Relaxed structures from a DFT study of the aqueous oxidation of the Ge-Si bond of Ge(OH)2-Si on an edge of a ten-atom cage cut from silicon and capped with H, as on a (100) face, with Si elsewhere (a cluster model of SiGe) by H2O2; 3 further explicit waters, multistep oxidation

They can include metastable forms and fragments. Learned potentials proposed many of the starting structures.

The reactants' complex (1 Ge, 24 H, 7 O and 9 Si atoms, singlet), relaxed in B3LYP-D4 in a continuum of water:
41
pbc="F F F"
O -1.765 -0.914 -1.073
Ge -0.348 -0.524 0.024
O -0.825 -1.289 1.616
Si -0.187 1.867 0.163
Si 1.475 2.276 1.769
Si 3.487 1.245 1.126
Si 4.143 2.089 -0.965
Si 2.507 1.594 -2.575
Si 0.485 2.618 -1.956
Si 2.26 -0.737 -2.744
Si 1.667 -1.635 -0.659
Si 3.268 -1.09 0.969
O -2.594 -3.457 -0.165
O -1.934 -3.691 1.096
O -2.869 0.227 2.612
O -4.96 -2.428 0.55
O -3.995 0.103 0.106
H -2.018 -1.856 -0.933
H -3.204 -0.17 -0.428
H -1.502 2.437 0.563
H 1.698 3.742 1.894
H 1.025 1.758 3.09
H 4.533 1.561 2.142
H 5.443 1.483 -1.366
H 4.327 3.564 -0.876
H 2.929 2.13 -3.901
H -0.578 2.312 -2.952
H 0.675 4.095 -1.917
H 1.216 -1.073 -3.75
H 3.548 -1.336 -3.19
H 1.423 -3.102 -0.731
H 2.86 -1.662 2.281
H 4.584 -1.675 0.594
H -1.537 -0.754 2.055
H -1.523 -2.804 1.308
H -3.336 0.319 1.747
H -2.564 1.12 2.831
H -3.501 -3.139 0.117
H -5.13 -2.528 1.499
H -4.739 -1.473 0.426
H -4.444 0.799 -0.397

The products' complex (1 Ge, 24 H, 7 O and 9 Si atoms, singlet), relaxed in B3LYP-D4 in a continuum of water:
41
pbc="F F F"
O -2.531 -1.013 -0.812
Ge -0.787 -0.979 -1.186
O -0.412 -2.575 -1.918
Si -0.122 1.031 -2.283
Si 2.01 1.588 -1.462
Si 2.021 2.482 0.716
Si 0.289 4.046 0.976
Si -1.777 3.006 0.569
Si -1.822 2.551 -1.733
Si -2.017 1.144 1.989
Si -0.198 -0.353 1.919
Si 1.76 0.853 2.388
O 0.056 -1.056 0.433
O 2.506 -2.369 0.075
O -2.979 -3.059 0.935
O -0.803 -4.478 0.034
O 2.206 -2.586 -2.628
H -2.754 -1.738 -0.17
H 0.519 -2.604 -2.269
H -0.078 0.729 -3.739
H 2.88 0.385 -1.55
H 2.559 2.621 -2.384
H 3.337 3.165 0.886
H 0.332 4.589 2.362
H 0.464 5.181 0.028
H -2.881 3.965 0.865
H -1.581 3.823 -2.467
H -3.126 1.99 -2.174
H -2.005 1.691 3.378
H -3.33 0.478 1.778
H -0.439 -1.432 2.917
H 2.941 -0.054 2.407
H 1.667 1.532 3.71
H 1.659 -1.899 0.244
H 3.196 -1.766 0.389
H -2.84 -2.774 1.851
H -2.189 -3.612 0.712
H -0.043 -4.438 0.634
H -0.585 -3.844 -0.693
H 2.458 -2.476 -1.676
H 2.441 -1.745 -3.048

An intermediate (1 Ge, 24 H, 7 O and 9 Si atoms, singlet), relaxed in B3LYP-D4 in a continuum of water:
41
pbc="F F F"
O -2.39 0.432 0.808
Ge -0.797 1.162 0.029
O -0.778 2.833 0.896
Si -1.49 1.55 -2.279
Si -1.988 -0.635 -2.966
Si -0.277 -2.084 -2.253
Si 1.742 -1.422 -3.246
Si 2.236 0.788 -2.636
Si 0.491 2.198 -3.345
Si 2.657 0.912 -0.323
Si 1.235 -0.406 1.004
Si 0.016 -2.193 0.08
O 2.59 -1.318 1.747
O 2.076 -2.175 2.815
O -2.059 0.141 3.264
O -0.861 2.401 3.548
O -0.563 -1.902 3.917
H -3.192 0.947 0.626
H -1.473 3.436 0.589
H -2.616 2.491 -2.558
H -2.11 -0.75 -4.448
H -3.286 -1.073 -2.379
H -0.612 -3.462 -2.725
H 2.844 -2.326 -2.81
H 1.639 -1.523 -4.73
H 3.489 1.21 -3.333
H 0.83 3.608 -3.001
H 0.384 2.116 -4.83
H 2.509 2.33 0.115
H 4.096 0.56 -0.131
H 0.721 0.19 2.264
H -1.318 -2.321 0.728
H 0.729 -3.482 0.343
H -2.239 0.203 2.22
H 2.159 -3.066 2.429
H -1.455 -0.65 3.464
H -1.545 1.003 3.476
H -0.794 2.635 2.579
H 0.054 2.327 3.859
H 0.334 -1.949 3.52
H -0.99 -2.738 3.671

An intermediate (1 Ge, 24 H, 7 O and 9 Si atoms, singlet), relaxed in B3LYP-D4 in a continuum of water:
41
pbc="F F F"
O -2.7 -0.29 1.425
Ge -1.404 -0.018 0.093
O -2.448 -1.143 -1.283
Si 0.169 -1.788 0.828
Si 1.797 -1.873 -0.855
Si 2.499 0.306 -1.388
Si 3.484 1.281 0.506
Si 1.936 1.298 2.268
Si 1.233 -0.9 2.718
Si 0.126 2.714 1.752
Si -0.371 2.969 -0.539
Si 0.8 1.736 -2.166
O 1.487 4.763 -0.593
O 0.066 4.622 -0.873
O -3.499 -2.73 2.159
O -1.206 -1.62 -3.591
O -3.127 -3.516 -0.402
H -3.353 0.426 1.435
H -1.962 -1.279 -2.15
H -0.352 -3.156 1.125
H 3.001 -2.653 -0.447
H 1.259 -2.524 -2.085
H 3.522 0.222 -2.474
H 4.685 0.496 0.909
H 3.933 2.667 0.197
H 2.593 1.852 3.49
H 2.423 -1.7 3.129
H 0.296 -0.875 3.877
H 0.465 4.071 2.27
H -1.083 2.263 2.496
H -1.82 3.113 -0.823
H -0.158 1 -3.034
H 1.481 2.734 -3.046
H -3.211 -1.797 1.955
H -2.705 -2.067 -0.957
H -0.803 -0.805 -3.932
H -2.839 -3.067 2.784
H 1.855 4.931 -1.48
H -0.451 -2.204 -3.411
H -2.368 -4.117 -0.459
H -3.25 -3.343 0.57
